Calculations on gaseous Si(NEt2)2 (name: bis(diethylamido)silicon) with G0W0@ωB97X-D3(BJ)//ωB97X-D3(BJ) yield an ionization energy of occupied level 1, counted from the highest, degenerate levels grouped of 7.7 eV, an ionization energy of occupied level 2, counted from the highest, degenerate levels grouped of 8.7 eV, an ionization energy of occupied level 3, counted from the highest, degenerate levels grouped of 9.2 eV, an ionization energy of occupied level 4, counted from the highest, degenerate levels grouped of 11.4 eV, an ionization energy of occupied level 5, counted from the highest, degenerate levels grouped of 12.2 eV and an ionization energy of occupied level 6, counted from the highest, degenerate levels grouped of 12.3 eV.
Calculations on a substitutional vanadium impurity in diamond (C) (charge -1, spin 1, about Td symmetry, nucleus: C with 4 C at 1.54 to 1.56 Å, 2.95 Å from the atom with the most spin, mean of 12 alike) with DD-PBE0 on HSE06 geometries yield an isotropic ¹³C hyperfine coupling constant of 0.18 MHz, a dipolar ¹³C hyperfine coupling constant T (A∥ = a_iso + 2T) of 0.73 MHz and an atomic spin population (Voronoi partitioning) of 0.002 electrons.
With DD-r2SCAN, we obtain for an Au_Zn center in wurtzite ZnO in P6₃mc (total spin moment of 1 μB in the 0 charge state and 0 μB in the -1 charge state) a total mass-weighted distortion ΔQ (0/-1) of 4.32 amu^½ Å and a ΔR_max between charge states 0 and -1 of 0.29 Å.
Calculations on interstitial H near the interface of Al2O3 on In-terminated InP(001) (0.7 Å into the amorphous Al2O3 from interface 2, the lower cation-terminated (001) face of InP against Al2O3, bonded to 1 O at charge +1, bonded to 1 In at charge -1) with TASK (remark: one site in one model; includes a wider rearrangement of the stack; its depth differs with its charge; the same calculation in HSE06 missed its lab check) yield a +1/-1 trap level above the InP valence band edge of 1.28 eV.
With HSE06 at r2SCAN's lattice, we obtain for Sc on Hf's site next to Si on Hf's site in HfO2 in Pca21 (charge -1, C1 symmetry, local vibrational mode: the highest of 2) (remark: its lab check passed, but had no case like this; the structure may be metastable in r2SCAN) a harmonic vibrational frequency of 862 1/cm.
With optB88-vdW//rev-vdW-DF2, we obtain for Al(CH3)2 adsorbed on Al-terminated RuAl(100) precovered with 1.9 chd per nm² (1.61 nm² cell, chd: 1,3-cyclohexadiene) (remark: the same calculation in rev-vdW-DF2 missed its lab check on clean surfaces; the program warned about an electronic state) an E_f [reference phases: Al(s), CH₄(g), H₂(g)] of 0.43 eV.
Calculations on AlAs (F-43m) with O on 3.12% of the As sites (6.8×10²⁰ cm⁻³) (periodic array of neutral dopants, at the undoped r2SCAN lattice, site symmetry 3m, no spin-orbit coupling) with LAK on r2SCAN geometries (remark: not checked against measurements) yield a calculated VBM-referenced mean energy of the in-gap impurity band (IB) for minority spin of 2.12 eV, a calculated lower edge of the minority-spin impurity band in the gap relative to the VBM of 1.71 eV, a calculated top of the minority-spin in-gap impurity band relative to the VBM of 2.24 eV, a filling fraction of the minority-spin dopant-induced band in the bandgap of 0.0 %, a fraction of the minority-spin in-gap impurity band localized on O of 11 % and a proportion of the impurity-induced minority-spin gap states on the oxygen atom's nearest neighbours of 32 %.
With r²SCAN, we obtain for the 13 non-hydroxyl O atoms (those within 4 Å of the defect) at interstitial H (charge -1; as a hydroxyl; nearest metals Zn at 2.5 Å, Ga at 2.7 Å, Zn at 2.7 Å, In at 2.9 Å and In at 2.9 Å) in amorphous In-Ga-Zn oxide (In:Ga:Zn = 2:1:3) (remark: not checked against measurements; a learned potential made the glass; it may ionize in a larger cell; metals trap two of the electrons, and in HSE06 such forms are almost never as stable as charge +1; includes a lasting rearrangement of the glass; without the cell's charged background, about 0.2 eV higher per unit of positive charge) a mean O 1s ΔBE (initial state, same atoms, defective minus defect-free) of -0.16 eV.
With LAK ΔSCF on r2SCAN geometries, we obtain for an O atom (neighbours In at 2.05 Å (which has 5 O), In at 2.15 Å (6 O), In at 2.22 Å (6 O); 2.71 Å from the defect) at interstitial H (charge -1; as H on metal; nearest metals In at 1.8 Å, Zn at 2.2 Å, In at 2.8 Å, In at 3.2 Å and In at 3.2 Å) in In-Ga-Zn oxide (amorphous, 10:1:1 metal atomic ratio) (remark: not checked against measurements; a learned potential made the glass; usually not the lowest form at this charge; includes a lasting rearrangement of the glass; without the cell's charged background, about 0.2 eV higher per unit of positive charge) a ΔEB(O 1s) with respect to the pristine-film O average of -0.66 eV.
Calculations on an Au_Al center in wurtzite AlN in P6₃mc (charge 0, spin 1, about C1 symmetry, nucleus: Al with 4 N at 1.86 to 1.89 Å, 3.25 Å from the atom with the most spin) with HSE06 yield a ²⁷Al quadrupolar coupling constant of -2.70 MHz, an EFG asymmetry parameter η of 0.23, an atomic spin population (Voronoi partitioning) of 0.001 electrons, a spin-up minus spin-down s occupation in the atom's PAW sphere of -0.002 electrons, an integrated p spin density inside the atomic PAW sphere of -0.002 electrons and a d-orbital spin population in the atom's PAW sphere of 0.003 electrons.
With DD-RSH-CAM, we obtain for a Mnᵢ center in ZnTe in F4̄3m (remark: a lower state may be missing; the guest may have taken a host atom's site; spin-orbit coupling matters here, and is left out; less sure for a partly filled d or f shell; a charge may not be stable; this method missed its lab check) an E(1+/2+) - E_VBM of 1.54 eV, an E_CBM - E(1+/2+) of 1.27 eV, an E(0/1+) - E_VBM of 1.68 eV and an E_CBM - E(0/1+) of 1.12 eV.
Calculations on an O atom (bonded to 3 In; to 4 In without the defect; 2.60 Å from the defect) at an O vacancy (charge +2; the missing O was bonded to 4 In; nearest metals In at 2.4 Å, In at 2.4 Å, In at 2.6 Å, In at 2.7 Å and In at 3.6 Å) in amorphous In-Zn oxide (In:Zn = 5:1) with r²SCAN (remark: not checked against measurements; a learned potential made the glass; without the cell's charged background, about 0.2 eV higher per unit of positive charge; with the core hole its sign may differ) yield an O 1s BE shift (initial state only) vs. mean O BE of the defect-free film of 0.10 eV and an O 1s BE shift (initial state only, same atom, defective minus pristine) of 0.19 eV.